Simulation summary

LDA predicts that ordered CsLaZn0.5Cd0.5Te3 (Amm2, orthorhombic) has a mean electron mass of 0.28 m_e.